Calculated properties

Compound & Symmetry & System & Method & Remark & Result \\
\hline
P2O5-SiO2 glass with an atomic ratio Si:P of 8:1 (model composition Si32P4O74) & - & reaction Si-O + HCl → Si-Cl + H-O of one molecule with one Si-O bond, site-averaged over 3 representative bonds & r²SCAN+rVV10 & barely checked against measurements; the glass is a bond-switching model; probably about 0.2 eV too low, to judge by coupled cluster on molecules; at some sites a higher saddle may lie on the way & E(TS) − E(free molecule) − E(empty glass) 1.72 eV; energy barrier relative to the most stable pre-reaction complex at the bond 1.97 eV \\
the reaction Ru(CH2CHCHCH2)(PhEt)* + O* → Ru(PhEt)* + CH2CHCHCH2O* on Ru(10-15) & - & PhEt: ethylbenzene & optB88-vdW//rev-vdW-DF2 & the same calculation in rev-vdW-DF2 missed its lab check; only an estimate, as no saddle converged & E_TS − E_IS, with the reactants adsorbed separately as the initial state 1.01 eV \\
wurtzite GaN with Sc on 16.7% of the cation sites, with the dopants filling adjacent basal planes in turn & - & stress-free, Ga40Sc8N48 cell, single domain & r²SCAN & the same calculation in r2SCAN+rVV10 missed its lab check & piezoelectric coefficient d33 3.4 pm/V; piezoelectric coefficient d31 -1.6 pm/V; piezoelectric coefficient d15 -4.3 pm/V; clamped-film piezoelectric coefficient d33,f along c 2.37 pm/V \\
gaseous CuCl(CO) & - & name: carbonylchlorocopper & B2GP-PLYP-D3(BJ)//ωB97X-D3(BJ) & not checked against measurements & VIE 10.21 eV; adiabatic ionisation potential (AIP) 10.18 eV; vertical electron affinity 0.30 eV; adiabatic electron affinity EA_ad 0.54 eV; VDE (anion) 0.97 eV \\
a free-standing (112) film of 8 cation layers cut from tetragonal (P42/nmc) HfO2 & - & indexed on a 3.6 × 3.6 × 5.2 Å cell, with 3 × (O replaced by NH) on each face per 36 Å² cell & PBEsol on r²SCAN+rVV10 geometries & not checked against measurements & E_surf (mean of both faces, relative to the crystal and free NH3 and H2O at 0 K) 2.65 J/m²; E_rel w.r.t. bulk monoclinic P21/c, NH3(g) and H2O(g) at 0 K 885.2 meV per cation; parent bulk phase energy with the monoclinic (P21/c) bulk set to zero 134.8 meV per cation; reaction energy relative to the bare film per O replaced by NH, with NH3 consumed and H2O released (negative if favorable) 0.712 eV \\
amorphous SiOCN with 11% H (modelled as Si40O40N18C10H14) & - & reaction Si-O + H2 → Si-H + H-O of one molecule with one Si-O bond, at one 1.67 Å bond picked for a low transition state, with the attacked Si bonded to 3 O and 1 C, and the leaving O to 2 Si at an angle of 158° to the bond, in the product & r²SCAN+rVV10 & the glass is a bond-switching model & r(Si_attacked–O_leaving) 2.73 Å; interatomic distance from the attacked Si center to the attacking H of the reacting molecule 1.47 Å; distance between the attacking H of the molecule and the transferred H 2.14 Å; r(leaving O···transferred H) 0.97 Å \\
dissociative (e,2e) reaction of gas-phase TiH2F leading to atomic F and rearranged TiH2⁺ & - & - & CCSD(T)//ωB97X-D3(BJ) & not checked against measurements & thermochemical threshold at 0 K 13.60 eV \\
a-InGaZnO4 (low density, 5.24 g/cc) & - & In atom (bonded to 6 O and 1 H; to 5 O without the defect; 2.39 Å from the defect) at an O vacancy holding one H (charge -1; as H on metal; the missing O was bonded to 2 In and 1 Zn; nearest metals In at 1.6 Å, In at 1.8 Å, Zn at 2.2 Å, Zn at 2.6 Å and In at 3.4 Å) & HSE06 on r²SCAN geometries & such values missed their lab check, which had only other elements; a learned potential made the glass; metals trap two of the electrons, and in HSE06 such forms are almost never as stable as charge +1 & ¹¹⁵In quadrupolar coupling constant C_Q -243 MHz \\
gas-phase reaction Rh(iPr-amd)(chd) + H2 → RhH(chd) + HiPr-amd & - & chd: 1,3-cyclohexadiene, iPr-amd: N,N'-diisopropylacetamidinato & ωB97M-V//PBE0-D3(BJ) & not checked against measurements; the saddle lies below the separated products; oxidative addition wasn't searched & single-step enthalpy of the transition state relative to separated reactants at 298 K 59.1 kJ/mol; G_TS − ΣG(separated reactants) at 298 K and 1 bar, one step 99 kJ/mol; G_TS − ΣG(separated reactants) at 500 K and 1 bar, one step 127 kJ/mol; G_TS − ΣG(separated reactants) at 700 K and 1 bar, one step 155 kJ/mol \\
diamond cubic Si & Fd-3m & S–H complex (S_Si–H_i), total spin moment of 0 μB in the +1 charge state and 1 μB in the 0 charge state & HSE & depends on the cell's size & transition level ε(+1/0) measured from the VBM 1.10 eV; transition level ε(+1/0) measured down from the CBM 0.04 eV \\
the aqueous equilibrium [Al(H2O)6]³⁺ + C4H2O4²⁻ ⇌ [Al(C4H2O4)(H2O)4]⁺ + 2 H2O & - & ligand, in any protonation state: maleate & ωB97M-V/C-PCM//B3LYP-D4 with no outer waters & the same calculation in ωB97M-V/SMD missed its lab check & log K for binding at 25 °C 34.2 \\
GaP & F-43m & Ca on Ga's site at the antiphase boundary on (110), after sliding sideways from the ideal structure, charge -1, relative to its site in the bulk & r²SCAN (VASP) & not checked against measurements; the reference site may not be converged & E_seg (0.9 Å from the fault midplane, coordinated by 3 P + 1 Ga) 0.374 eV; site energy at 2.9 Å from the fault center with 4 P neighbors -0.354 eV; site energy at 4.9 Å from the fault center with 4 P neighbors 0.026 eV; site energy at 6.8 Å from the fault center with 4 P neighbors -0.199 eV \\
elementary step Al(CH3)2ClF* + TiF3* → Ti(CH3)F3* + Al(CH3)ClF* on the Al-terminated (110) surface of γ-TiAl & - & - & RPBE//rev-vdW-DF2 & may include the slab's own magnetism; the saddle is only one stage's, and another may be higher; the barrier may be too low, as DFT didn't follow the whole path; DFT didn't follow the whole path & E_TS − E_IS, with the reactants adsorbed separately as the initial state 0.93 eV \\
zincblende GeSi & - & Ta at the Ge position (Ta_Ge) & HSE & spin-orbit coupling matters here, and is left out; less sure for a partly filled d or f shell & transition level ε(0/-1) measured from the VBM 0.55 eV; transition level ε(0/-1) measured down from the CBM 0.55 eV \\
surface step RhH(PF3)2* + H* → Rh(PF3)2* + H2* on the (111) face of rhodium & - & - & r²SCAN+rVV10//rev-vdW-DF2 & this method puts whole depositions too far uphill; a bond is so stretched that an adsorbate may be little more than its pieces; a ligand is bound by another atom than usual; the slab's lower magnetic state isn't used & reaction energy relative to isolated adsorbed species, without coadsorbate interactions 0.78 eV \\
polar Pca2₁ phase of HfO2 with 12.5 cat.% Y and 12.5 cat.% Nb & - & no applied stress, one quasirandom Hf24Y4Nb4O64 supercell, single-domain homogeneous reversal, Pbcm-mediated, O crossing from one side of the cation planes to the other & DFT-LDA & not checked against measurements & polarization switching barrier 141.7 meV per formula unit; energy of the switched state relative to the initial state, with the dopant sites unchanged 0.7 meV per formula unit; spontaneous polarization P_s (half the switched charge along c) 66.8 μC cm⁻² \\